Compound & Symmetry & Case & Theory & Remark & Result \\
\hline
C & Fd-3m & S on C's site, charge -1, spin 1/2, about C2v symmetry, nucleus: S with 4 C at 1.71 to 1.80 Å, part of the defect and with the most spin & PBEsol on HSE06 geometries & probably depends on the cell's size & ³³S nuclear quadrupole coupling constant 12.3 MHz; Voronoi atomic spin population ρ 0.214 electrons \\
w-AlN & - & S-Be pair (S$_{\mathrm{N}}$–Be$_{\mathrm{Al}}$), charge +1, spin 1/2, about Cs symmetry, nucleus: S with 1 Be at 2.04 Å and 3 Al at 2.21 to 2.30 Å, part of the defect, 3.11 Å from the atom with the most spin & HSE & - & ³³S nuclear quadrupole coupling constant -2.39 MHz; quadrupole asymmetry parameter 0.89; Voronoi atomic spin population ρ 0.035 electrons; s-orbital spin population in the atom's PAW sphere 0.002 electrons; PAW-sphere p spin population of the atom 0.025 electrons; integrated d spin density inside the atomic PAW sphere 0.001 electrons \\
wurtzite GaN & - & S-Fe pair (S$_{\mathrm{N}}$–Fe$_{\mathrm{Ga}}$), charge 0, spin 2, about Cs symmetry, nucleus: S with 3 Ga at 2.23 to 2.24 Å and 1 Fe at 2.29 Å, part of the defect, 2.29 Å from the atom with the most spin & HSE & - & ³³S nuclear quadrupole coupling constant 6.12 MHz; quadrupole asymmetry parameter 0.04; Voronoi atomic spin population ρ 0.054 electrons; s-orbital spin population in the atom's PAW sphere 0.009 electrons; PAW-sphere p spin population of the atom 0.021 electrons; integrated d spin density inside the atomic PAW sphere 0.004 electrons \\
low quartz (SiO$_{2}$) & - & S-C pair (S$_{\mathrm{O}}$–C$_{\mathrm{Si}}$), charge -1, spin 1/2, about C1 symmetry, nucleus: S with 1 Si at 1.97 Å, part of the defect, 3.05 Å from the atom with the most spin & r²SCAN on HSE06 geometries & a lower, rearranged state exists & ³³S nuclear quadrupole coupling constant -16.4 MHz; Voronoi atomic spin population ρ 0.005 electrons \\
zinc-blende GaP & F$\bar{4}$3m & S-S pair (S$_{\mathrm{P}}$–S$_{\mathrm{P}}$), charge +1, spin 1/2, about C2v symmetry, nucleus: S with 4 Ga at 2.38 to 2.53 Å, part of the defect, 2.53 Å from the atom with the most spin, mean of 2 alike & DD-PBE0 on HSE06 geometries & this charge is never the stable one & ³³S nuclear quadrupole coupling constant 5.72 MHz; Voronoi atomic spin population ρ 0.099 electrons \\
diamond-cubic Ge & Fd$\bar{3}$m & S-In pair (S$_{\mathrm{Ge}}$–In$_{\mathrm{Ge}}$), at the measured lattice, charge 0, spin 1/2, about C3v symmetry, nucleus: S with 3 Ge at 2.47 to 2.48 Å and 1 In at 2.65 Å, part of the defect, 2.47 Å from the atom with the most spin & HSE & the cell is far too small for this state; sensitive to the k-mesh & ³³S nuclear quadrupole coupling constant 12.9 MHz; quadrupole asymmetry parameter 0.00; Voronoi atomic spin population ρ 0.053 electrons; s-orbital spin population in the atom's PAW sphere 0.048 electrons; PAW-sphere p spin population of the atom -0.012 electrons; integrated d spin density inside the atomic PAW sphere 0.004 electrons \\
4H-SiC & - & S-C pair (S$_{\mathrm{C}}$–C$_{\mathrm{Si}}$), 4H polytype, charge +1, spin 1/2, on the hexagonal site of C and the quasi-cubic site of Si, about Cs symmetry, nucleus: S with 3 Si at 2.13 to 2.15 Å, part of the defect, 2.45 Å from the atom with the most spin & r²SCAN on HSE06 geometries & - & ³³S nuclear quadrupole coupling constant 15.1 MHz; Voronoi atomic spin population ρ 0.042 electrons \\
m-HfO$_{2}$ & - & S-Lu pair (S$_{\mathrm{O}}$–Lu$_{\mathrm{Hf}}$), charge 0, spin 1/2, on the O site with 3 Hf at a mean 2.08 Å, about C1 symmetry, nucleus: S with 2 O at 2.35 to 2.57 Å, 3 Hf at 2.44 to 2.76 Å and 1 Lu at 2.89 Å, part of the defect and with the most spin & HSE & this charge is never the stable one & ³³S nuclear quadrupole coupling constant -31.6 MHz; quadrupole asymmetry parameter 0.14; Voronoi atomic spin population ρ 0.560 electrons; s-orbital spin population in the atom's PAW sphere 0.014 electrons; PAW-sphere p spin population of the atom 0.369 electrons; integrated d spin density inside the atomic PAW sphere 0.004 electrons \\
zinc-blende GaAs & F-43m & Ga on As's site next to S on As's site, charge +1, spin 1, about Cs symmetry, nucleus: S with 4 Ga at 2.44 to 2.50 Å, part of the defect, 4.03 Å from the atom with the most spin & DD-PBE0 on HSE06 geometries & the ground state is unsure & ³³S nuclear quadrupole coupling constant 3.39 MHz; Voronoi atomic spin population ρ 0.004 electrons \\